Simulation summary

When the point defect Sb_Te in KTeOF3 (P2_1) (1 out of 4) is calculated with DFT-PBEsol, the lattice constant a is 6.007 Å, the lattice constant b is 4.802 Å, the c is 7.776 Å, the ⟨d_NN⟩ (dopant site, 4-fold coordination) is 1.981 Å and the ΔV_atom/V_atom is 0.302 %. When Sr3FeSn2O9 (P-3m1) is calculated with DFT-r2SCAN, the lattice constant a is 5.636 Å, the c is 6.925 Å, the density ρ is 6.102 g cm⁻³, the mean nearest-neighbour distance is 2.128 Å and the mean Sr–neighbor distance (12 nearest neighbors) is 2.822 Å. When the point defect Mg_Ga (site 2 of 7) in Ga7AlN8 (P3m1) (doped with 3.57% magnesium) is calculated with DFT-r2SCAN, the lattice constant a is 3.175 Å, the c is 20.70 Å, the ⟨d_NN⟩ (dopant site, 4-fold coordination) is 2.026 Å and the ΔV_atom/V_atom is 0.364 %. We ran DFT-r2SCAN on In7As5Sb2 (I-4m2) and found that its lattice constant a is 4.418 Å and its c is 43.54 Å. We ran DFT-r2SCAN on YZnSbO (P4/nmm) and found that its lattice constant a is 4.070 Å and its c is 9.434 Å. When Li substituting for Pd (site 1 of 2) in La8PtPd5 (I-4) (1 in 10) is calculated with DFT-r2SCAN, the lattice constant a is 9.246 Å, the c is 9.168 Å, the ⟨d_NN⟩ (dopant site, 4-fold coordination) is 3.120 Å and the ΔV_atom/V_atom is 1.116 %. When the point defect Cd_Mg in Mg2Pd8Zn (Cmmm) (1 out of 6) is calculated with DFT-r2SCAN, the lattice constant a is 5.620 Å, the lattice constant b is 5.625 Å, the c is 10.86 Å, the ⟨d_NN⟩ (dopant site, 12-fold coordination) is 2.811 Å and the ΔV_atom/V_atom is 0.535 %. We ran DFT-r2SCAN on ScCu9Al2 (C2/m) and found that its lattice constant a is 8.338 Å, its lattice constant b is 4.814 Å and its c is 8.347 Å. When Hf4SnS3Se7 (P3m1) is calculated with r2SCAN+D3(BJ), the lattice constant a is 3.726 Å and the c is 30.60 Å. When the point defect Cd_Ga (next to 1 As and 3 P) in GaAl2PAs2 (P3m1) (1 out of 8) is calculated with DFT-r2SCAN, the lattice constant a is 3.975 Å, the c is 19.48 Å, the ⟨d_NN⟩ (dopant site, 4-fold coordination) is 2.543 Å and the ΔV_atom/V_atom is 0.888 %. We ran DFT-r2SCAN on the point defect Ga_B in Pd5Cu5B2 (F-43m) (1 out of 4) and found that its lattice constant a is 10.68 Å, its ⟨d_NN⟩ (dopant site, 6-fold coordination) is 2.419 Å and its ΔV_atom/V_atom is 4.529 %. We ran DFT-HSE06 on the point defect Pd_Rh in K4RhO5 (I4) (1 out of 4) and found that its lattice constant a is 8.120 Å, its c is 5.425 Å, its ⟨d_NN⟩ (dopant site, 5-fold coordination) is 1.916 Å and its ΔV_atom/V_atom is 0.635 %. When Hf2MoSi2 (P4/mbm) is calculated with DFT-r2SCAN, the lattice constant a is 6.655 Å, the c is 3.747 Å, the density ρ is 10.19 g cm⁻³, the mean nearest-neighbour distance is 2.541 Å and the mean Hf–neighbor distance (6 nearest neighbors) is 2.724 Å. We ran r2SCAN+D3(BJ) on the point defect La_Zr (next to 6 S) in Hf3Zr2S6Se4 (P3m1) (1 out of 6) and found that its lattice constant a is 3.708 Å, its c is 30.09 Å, its ⟨d_NN⟩ (dopant site, 6-fold coordination) is 2.901 Å and its ΔV_atom/V_atom is 1.120 %. We ran DFT-r2SCAN on Sr2Ca3Zn2 (C2/m) and found that its lattice constant a is 13.19 Å, its lattice constant b is 4.386 Å, its c is 9.760 Å, its density ρ is 2.759 g cm⁻³, its mean nearest-neighbour distance is 3.212 Å and its β (conventional cell) is 114.7 deg. We ran DFT-r2SCAN on W substituting for Mo (site 3 of 3) in Nb6Mo5Ge (C2/m) (1 in 10) and found that its lattice constant a is 7.896 Å, its lattice constant b is 13.65 Å, its c is 4.540 Å, its ⟨d_NN⟩ (dopant site, 14-fold coordination) is 2.976 Å and its ΔV_atom/V_atom is 0.088 %. When YZr11Ti12Ir12 (Cm) is calculated with DFT-r2SCAN, the lattice constant a is 8.993 Å, the lattice constant b is 16.18 Å and the c is 8.992 Å. We ran DFT-PBEsol on MgY8S4 (I4/m) and found that its lattice constant a is 13.02 Å, its c is 3.821 Å, its density ρ is 4.430 g cm⁻³, its mean nearest-neighbour distance is 2.722 Å and its minimum interatomic distance is 2.651 Å. When Se substituting for Ge in zinc-blende SiGe (F-43m) (1 in 27) is calculated with DFT-r2SCAN, the lattice constant a is 5.552 Å, the ⟨d_NN⟩ (dopant site, 4-fold coordination) is 2.548 Å and the ΔV_atom/V_atom is 0.390 %. We ran DFT-HSE06 on the point defect W_Re in LiBa2ReN4 (P2_1/m) (doped with 12.5% tungsten) and found that its lattice constant a is 6.530 Å, its lattice constant b is 5.995 Å, its c is 7.525 Å, its ⟨d_NN⟩ (dopant site, 4-fold coordination) is 1.863 Å and its ΔV_atom/V_atom is 0.430 %. When Co substituting for Pt (site 3 of 5) in Mg3CrPt12 (P4/mmm) (1 in 24) is calculated with DFT-PBEsol, the lattice constant a is 3.889 Å, the c is 15.52 Å, the ⟨d_NN⟩ (dopant site, 12-fold coordination) is 2.730 Å and the ΔV_atom/V_atom is -0.715 %. We ran DFT-HSE06 on Ba2MgS2Br2 (Fmmm) and found that its lattice constant a is 4.963 Å, its c is 16.66 Å, its density ρ is 4.231 g cm⁻³, its mean nearest-neighbour distance is 2.826 Å and its mean Ba–neighbor distance (14 nearest neighbors) is 3.625 Å. We ran DFT-r2SCAN on MgZn2Te3 (P2_1) and found that its lattice constant a is 6.252 Å, its lattice constant b is 6.232 Å and its c is 9.833 Å. We ran DFT-r2SCAN on Ag3In (P6_3/mmc) and found that its lattice constant a is 5.934 Å, its c is 4.809 Å, its density ρ is 9.927 g cm⁻³, its mean nearest-neighbour distance is 2.941 Å and its minimum interatomic distance is 2.933 Å.